Computed values

Within rev-vdW-DF2, Ge_Sn in free-standing monolayer SnO is found to have a thermodynamically stable charge state with the Fermi level at mid-gap of 0.00 e.
SiH3–F in an aqueous environment (prior to attack on the bond marked by the dash) was studied in ωB97M-V/SMD//B3LYP-D4, where its Wiberg bond order (WBO) of the silicon–fluorine bond to the leaving group equals 0.61, its charge of the central Si in Knizia's intrinsic atomic orbital scheme equals 1.12 e, its intrinsic atomic orbital (IAO) charge of the departing fluorine equals -0.60 e, its orbital energy of the HOMO equals -11.943 eV and its LUMO level (possibly a diffuse orbital) equals 1.063 eV.
A Ga atom (neighbours O at 1.81, 1.84, 1.85 and 1.90 Å; nearest metal Ga at 2.81 Å; 4.28 Å from the defect) at interstitial H (charge 0; as H on metal; nearest metals Zn at 1.7 Å, Ga at 2.8 Å, Ga at 2.8 Å, Zn at 3.0 Å and Zn at 3.1 Å) in amorphous In-Ga-Zn oxide (In:Ga:Zn = 1:3:2) was studied in LAK on r2SCAN geometries (remark: a learned potential made the glass; the structure isn't a minimum in HSE06; the isotropic part lacks core polarization; this form is never the stable one in HSE06), where its isotropic hyperfine parameter for ⁶⁹Ga equals 30.8 MHz, its smallest-magnitude principal value of the ⁶⁹Ga hyperfine tensor equals 27.6 MHz, its principal ⁶⁹Ga HFCC (middle in magnitude) equals 28.1 MHz and its largest-magnitude principal value of the ⁶⁹Ga hyperfine tensor equals 36.6 MHz.
Within ωB97M-V/C-PCM//B3LYP-D4, the aqueous cleavage of the Ge-O bond of Ge(GeH3)3-OH (a cluster model of germanium) by HF2⁻ (3 additional explicit water molecules, 1 M etchant, associative mechanism) (remark: this method missed its lab check) is found to have a ΔG‡(25 °C, largest rise from reactants or any earlier minimum) of 61.0 kJ mol⁻¹ and a log10 of the per-bond transition state theory rate in s⁻¹ at 25 °C in 1 M etchant of 2.1.
RuCl2(CO)3 adsorbed on Ru(0001) precovered with 9.8 H per nm² (1.02 nm² cell) was studied in r2SCAN+rVV10//rev-vdW-DF2 (remark: the same calculation in rev-vdW-DF2 missed its lab check on clean surfaces; an adsorbed state may be short-lived; it may split as it lands), where its weakening of adsorption relative to the clean surface (positive if weaker) equals 1.27 eV.
Within rev-vdW-DF2//r2SCAN+rVV10, rearranged fluorinated β-Ga2O3(010) (terminal F and μ-F) + 0.7 adsorbed HF/nm² (1.37 nm² slab cell) (remark: a rebuilt layer, which a real surface needn't reach) is found to have a change in the vacuum level from the unmodified surface, with potentials aligned deep in the slab of -0.07 eV.
Within r2SCAN on HSE06 geometries, F_O–F_O in alpha-quartz silica (charge -1, spin 1/2, about C1 symmetry, nucleus: Si with 1 F at 1.65 Å, 2 O at 1.70 Å and 1 Si at 2.35 Å, part of the defect and with the most spin) (remark: this charge is never the stable one; the isotropic part lacks core polarization) is found to have a ²⁹Si isotropic hf coupling (Axx + Ayy + Azz)/3 of -589 MHz and an anisotropic ²⁹Si hyperfine constant b (A∥ = a + 2b) of -41.6 MHz.
An O atom (bonded to 2 In and 1 Zn; 3.98 Å from the defect) at interstitial H (charge -1; as H on metal; nearest metals Zn at 1.8 Å, In at 1.9 Å, Zn at 2.9 Å, Ga at 3.0 Å and Zn at 3.2 Å) in amorphous In-Ga-Zn oxide (In:Ga:Zn = 1:1:2) was studied in LAK on r2SCAN geometries (remark: such values missed their lab check; a learned potential made the glass; usually not the lowest form at this charge), where its C_Q (e²qQ/h) of ¹⁷O equals 3.72 MHz.
Cl in place of one N atom 2.4 Å below the N-terminated ε-TaN(10-11) surface was studied in r2SCAN+rVV10 on rescaled rev-vdW-DF2 geometries (remark: the same calculation in rev-vdW-DF2 missed its lab check on pure metals; metastable, as the impurity lies over 1 eV lower away from the site), where its substitution energy (Cl taken from gaseous HCl minus ½ H2, N returned to gaseous NH3 minus 3/2 H2) equals 5.56 eV and its segregation energy ΔE_seg referenced to a like site 4.8 Å beneath the surface (negative values favour this site) equals -0.33 eV.
interstitial F at the coincidence interface of tetragonal MoSi2(110) with N-terminated TiN(111) (one impurity atom per 0.71 nm², near-coincidence match of 4:9 surface cells, in-plane rotation 0.1°, misfit accommodated by straining TiN 0.9% and 0.6%) was studied in DFT-PBEsol (remark: the same calculation in r2SCAN missed its lab check; an idealized interface, with no sites tried inside the TiN; the fracture surfaces are metastable), where its ΔW_sep per solute atom (Rice-Wang), solute on the MoSi2 fracture surface, negative for embrittlement equals -1.68 eV.
Within HSE06 (relaxed in HSE06) + transition-state theory with r2SCAN prefactors, an interstitial H2 molecule in a-InGaO with In:Ga = 1:1 (mean over sites beside voids) (remark: a learned potential made the glass; not checked against measurements) is found to have a log10(Γ/s⁻¹) for H2 site-to-site hopping via the lowest barrier, q = 0, T = 100 °C of -0.6, a log10(Γ/s⁻¹) for H2 site-to-site hopping via the lowest barrier, q = 0, T = 250 °C of 3.1 and a log10(Γ/s⁻¹) for H2 site-to-site hopping via the lowest barrier, q = 0, T = 400 °C of 5.1.
Within r2SCAN+rVV10, the reaction C4H10O3P* + H2O → BuPO3H2 + OH* at a full inhibitor layer of butylphosphonic acid (bound by BuPO3H2 + OH* → PC4H10O3* + H2O; 5.4 per nm²) on a-Al2O3 slab with 7.2 surface OH per nm² (in-plane cell area 1.11 nm²) (remark: this method missed its lab check on layers' densities and losses; one patch of a glass that a learned potential made; other bonds change too; the reference surface relaxed to a lower form; the slab has a lower form) is found to have an energy of the separated products relative to the separated reactants of 1.42 eV.
the aqueous conversion of [Co(C4H3O6)(H2O)3]⁻ (octahedral, quartet, ligand bound by 1 alcohol O, 1 alcohol OH and 1 carboxyl O, protonated at coordinated alcohol O) to [Co(C4H4O6)(OH)(H2O)4]⁻ (octahedral, quartet, ligand bound by 1 carboxyl O, protonated at alcohol O ×2) (balanced by liquid water; ligand, in any protonation state: L-tartrate) was studied in LC-ωPBE-D3(BJ)/SMD//B3LYP-D4 with no outer waters (remark: not checked against measurements), where its standard-state Gibbs free energy change (25 °C) equals 30.7 kJ mol⁻¹.
layered hexagonal phase of AlN containing magnesium at 16.7% and titanium at 16.7% of the cation sites, constrained to stay flat (σ = 0, single SQS configuration, Al32Mg8Ti8N48) was studied in HSE06 on r2SCAN+rVV10 geometries (remark: this method missed its lab check), where its calculated Eg (counting any defect levels) equals 1.68 eV.
An O atom (neighbours Zn at 1.89 Å (which has 3 O), Zn at 1.97 Å (4 O), Zn at 2.04 Å (4 O), Zn at 2.12 Å (4 O); 3.14 Å from the defect) at an O vacancy (charge +2; the missing O was bonded to 1 In and 3 Zn; nearest metals Zn at 2.2 Å, Zn at 2.6 Å, In at 2.7 Å, Zn at 2.7 Å and Zn at 3.3 Å) in amorphous In-Ga-Zn oxide (In:Ga:Zn = 3:1:1) was studied in HSE06 ΔSCF on r2SCAN geometries (remark: not checked against measurements; a learned potential made the glass; without the cell's charged background, about 0.2 eV higher per unit of positive charge), where its XPS chemical shift ΔEb of the O 1s level relative to its mean in the defect-free film equals 0.78 eV.
A Ga atom (bonded to 5 O; to 6 O without the defect; 2.13 Å from the defect) at an O vacancy (charge +2; the missing O was bonded to 3 In and 1 Ga; nearest metals Ga at 2.1 Å, In at 2.3 Å, In at 2.4 Å, In at 2.8 Å and Zn at 2.9 Å) in amorphous In-Ga-Zn oxide (In:Ga:Zn = 3:2:1) was studied in HSE06 on r2SCAN geometries (remark: such values missed their lab check; a learned potential made the glass; includes a lasting rearrangement of the glass), where its ⁷¹Ga quadrupole coupling constant (C_Q) equals 9.8 MHz.